First-principles data

| Crystal | Space group | Method | Result |
|---|---|---|---|
| barium silver titanium sulfide BaAg$_2$TiS$_4$ | I-42m, no. 121 | DFT-r2SCAN | calculated density 4.55 g cm⁻³; ΔE vs. competing phases 9 meV atom⁻¹; atomisation energy per atom 4.28 eV atom⁻¹ |
| Zr$_3$Ti$_2$Sb$_3$As | P6$_3$/mcm, no. 193 | DFT-r2SCAN | calculated density 7.44 g cm⁻³; atomisation energy per atom 4.93 eV atom⁻¹; Fermi-level density of states 0.719 per eV per atom |
| barium strontium tungsten oxide BaSrWO$_5$ | P2$_1$/m, no. 11 | DFT-r2SCAN | calculated density 5.84 g cm⁻³; ΔE vs. competing phases 73 meV atom⁻¹; atomisation energy per atom 6.13 eV atom⁻¹ |
| KAsSe$_2$ | Cc, no. 9 | DFT-r2SCAN | calculated density 3.53 g cm⁻³; ΔE vs. competing phases -20 meV atom⁻¹; atomisation energy per atom 2.92 eV atom⁻¹ |
| copper manganese telluride CuMn$_2$Te$_4$ | Fd-3m, no. 227 | DFT-r2SCAN | calculated density 6.29 g cm⁻³; ΔE vs. competing phases -18 meV atom⁻¹; atomisation energy per atom 3.16 eV atom⁻¹; Fermi-level density of states 0.40 per eV per atom |
| Na$_2$CoGeO$_4$ | Pc, no. 7 | DFT-PBE | calculated density 3.63 g cm⁻³; ΔE vs. competing phases 64 meV atom⁻¹; atomisation energy per atom 4.42 eV atom⁻¹ |
| lanthanum cobalt germanide LaCoGe | P4/nmm, no. 129 | DFT-r2SCAN | calculated density 7.15 g cm⁻³; Fermi-level density of states 0.44 per eV per atom |
| NiTi2N3 | C2/m | DFT-r2SCAN | calculated density 5.07 g cm⁻³; atomisation energy per atom 5.95 eV atom⁻¹ |